First-principles data

| formula | symmetry | theory | photon energy at which the absorption coefficient reaches 10 μm⁻¹ [eV] | power reflection coefficient at 589 nm [%] | refractive index at 589 nm | k (589 nm) | refractive index at 193 nm | k (193 nm) |
|---|---|---|---|---|---|---|---|---|
| Na2PbOTe | P4/mmm | GW (G0W0@r2SCAN) | 1.077 | 36.14 | 3.709 | 1.029 | 1.585 | 1.268 |